formula, symmetry, system, theory, remark, E_surf [J/m^2]
orthorhombic Mo1 Ta3(100), No. 51, film 6.9 angstroms in thickness, r2SCAN+SOC, doubtful: it includes the strain energy of another functional's geometry, 2.78